Simulation summary

FeOCl-type TiNBr, (001)-plane biaxial strain: +0.75% / LDA+U (remark: doubtful) / hole mass (harmonic mean over directions): 0.358 m_e
GeSiO4 (P63, #173), -1.5% uniaxial strain parallel to [0001] / DFT-PBEsol / hole mass (harmonic mean over directions): 2.104 m_e / energy relative to the unstrained cell: 2.079 meV/atom / uniaxial stress, positive in tension: -2.611 GPa
LiBGeO4 (I-4, #82), (001)-plane biaxial strain: +2.4% / DFT-PBEsol (remark: doubtful) / hole mass (harmonic mean over directions): 4.178 m_e
h-BN (P63/mmc), at 3 GPa / GLLB-SC (remark: doubtful) / hole mass (harmonic mean over directions): 1.173 m_e
K2ClBr (R-3m), +1% biaxial strain in the (0001) plane / r2SCAN+D3(BJ) (remark: doubtful) / hole mass (harmonic mean over directions): 1.791 m_e
GaAlAsP (Pmm2, #25) / BLYP / hole mass (harmonic mean over directions): 0.227 m_e
barium calcium fluoride (BaCaF4) (P4/mmm, #123), (001)-plane biaxial strain: +3% / WC (remark: doubtful) / hole mass (harmonic mean over directions): 2.639 m_e
indium gallium sulfide (InGaS2) (P-6m2, #187) / AM05 / hole mass (harmonic mean over directions): 0.337 m_e
magnesium calcium oxide (MgCaO2) (R-3m, #166), (11-20)-plane biaxial strain: -2% / DFT-PBEsol / hole mass (harmonic mean over directions): 0.861 m_e / energy relative to the unstrained cell: 8.659 meV/atom / mean in-plane stress, positive in tension: -5.972 GPa
Ga5AlSb6 (Cm) / DFT-PBEsol (remark: doubtful: the gap is so narrow that the bands may be inverted) / hole mass (harmonic mean over directions): 0.042 m_e
scandium copper indium oxide (ScCu2InO4) (P2/m, #10), (001)-plane biaxial strain: +1%, cell clamped out of plane / DFT-PBE (remark: doubtful) / hole mass (harmonic mean over directions): 4.077 m_e
NaLaTi2O6 (Amm2), +1.2% biaxial strain in the (010) plane / DFT-PBEsol (remark: doubtful) / hole mass (harmonic mean over directions): 1.226 m_e
magnesium zinc oxide (MgZn3O4) (Pmm2, #25) / DFT-PBE (remark: doubtful) / hole mass (harmonic mean over directions): 0.604 m_e
Pb2CdCl6 (I4/mmm) / DFT (LDA) / hole mass (harmonic mean over directions): 0.757 m_e
Cu4NBr (P-43m, #215) / DFT-PBEsol (remark: doubtful) / hole mass (harmonic mean over directions): 1.005 m_e
gallium telluride (GaTe), two-dimensional (2D) nanosheet, biaxial strain ε∥ = +1.5% / rev-vdW-DF2 / hole mass (harmonic mean over directions): 1.552 m_e / energy relative to the unstrained cell: 3.518 meV/atom / mean in-plane stress, positive in tension: 0.984 N/m
alpha-SnSe (Pnma) / DFT (LDA) / hole mass (harmonic mean over directions): 0.226 m_e; vs measured: hole mass 0.15 m_e (orthorhombic, density-of-states)
thallium lead bromide (TlPbBr3) (Pm-3m, #221) / DFT-PBEsol / hole mass (harmonic mean over directions): 0.123 m_e / shear modulus (Hill average): 6.74 GPa / Young's modulus (Hill average): 18.40 GPa / elastic constant C11: 56.09 GPa / elastic constant C12: 5.98 GPa
VAsO5 (P-1), +3% biaxial strain in the (001) plane / PBE+D3(BJ) (remark: doubtful) / hole mass (harmonic mean over directions): 7.401 m_e
SnSi3O8 (Immm, #71) / r2SCAN+D3(BJ) / hole mass (harmonic mean over directions): 1.340 m_e
GeSi5N8 (I-4, #82) / optB88-vdW (remark: doubtful) / hole mass (harmonic mean over directions): 1.432 m_e
Ge3SiO8 (R-3, #148) / DFT-PBEsol (remark: doubtful) / hole mass (harmonic mean over directions): 0.886 m_e
anatase TiO2 (I41/amd) / DFT-PBE / hole mass (harmonic mean over directions): 1.478 m_e; vs measured: hole mass 0.8 m_e (anatase, 298 K)
scandium tantalum oxide (ScTaO4) (I-4m2, #119) / DFT-PBE / hole mass (harmonic mean over directions): 2.119 m_e
theta-Al2O3, at p = 5 GPa / optB88-vdW / hole mass (harmonic mean over directions): 3.572 m_e
lead hafnium zirconium oxide (Pb2HfZrO6) (I4mm, #107), (110)-plane biaxial strain: -1% / DFT-r2SCAN (remark: doubtful) / hole mass (harmonic mean over directions): 0.573 m_e
SnSSe, two-dimensional (2D) nanosheet, biaxial strain ε∥ = -0.8% / r2SCAN+rVV10 / hole mass (harmonic mean over directions): 0.356 m_e
Cd3ZnSn2SSe5 (P3m1, #156) / DFT-PBE / hole mass (harmonic mean over directions): 0.956 m_e
SnCd5S2Se4 (P3m1, #156) / PBE+D3 (remark: doubtful) / hole mass (harmonic mean over directions): 1.860 m_e
calcium strontium hafnium oxide (CaSrHf2O6) (Amm2, #38) / DFT-PBE / hole mass (harmonic mean over directions): 1.567 m_e
LiNbO3-type TiMnO3, at p = 2.5 GPa / DFT-PBEsol (remark: doubtful) / hole mass (harmonic mean over directions): 3.680 m_e
goethite (HFeO2) (Pnma) / DFT-PBE / hole mass (harmonic mean over directions): 1.441 m_e / largest spin moment on one atom: 3.665 μB; vs measured: ordered moment 4 μB (α (goethite), for Fe)